{"formula": "AlAs3GaIn", "sg": "P6_3mc", "xc": "PBEsol", "formation energy per atom [eV/atom]": -0.28}
{"formula": "ordered Ta0.5Nb0.5Co3", "sg": "P4/mmm", "xc": "PBE", "remark": "doubtful: it includes the strain energy of another functional's geometry", "formation energy per atom [eV/atom]": -0.14}
{"formula": "ordered Hf0.5Zr0.5O2", "sg": "Pc", "case": "P = 12 GPa", "xc": "PBE", "effective mass of electrons [m_e]": 1.85}
{"formula": "zincblende Si0.5Ge0.5", "case": "P = 4 GPa", "xc": "PW91", "Hill shear modulus [GPa]": 56.27, "aggregate Young's modulus Y (VRH) [GPa]": 138.9, "c11 [GPa]": 142.8, "c12 [GPa]": 59.41, "c44 [GPa]": 68.77}
{"formula": "Br2Cl3F3", "sg": "Cm", "case": "-1.2% [010] uniaxial strain", "xc": "PBE+D3(BJ)", "cell length a [Å]": 8.553, "cell parameter along the b axis [Å]": 6.217, "lattice parameter c [Å]": 6.562, "crystal density [g cm⁻³]": 3.082, "mean nearest-neighbour distance [Å]": 2.053, "min. Br–1NN distance [Å]": 1.917}
{"formula": "ordered InSe0.5S0.5", "case": "two-dimensional (2D) nanosheet, biaxial strain ε∥ = +1.2%", "xc": "HSE06@PBE", "remark": "doubtful", "ionization energy [eV]": 6.64}
{"formula": "GaTe", "case": "two-dimensional (2D) nanosheet, biaxial strain ε∥ = +2.4%", "xc": "HSE06", "remark": "doubtful: the step to a band edge, which was taken from another method's bands, may not hold here", "calculated band gap [eV]": 1.79}
{"formula": "ordered Ge0.5Si0.5O2", "sg": "Imm2", "xc": "PBEsol", "calculated band gap [eV]": 3.86}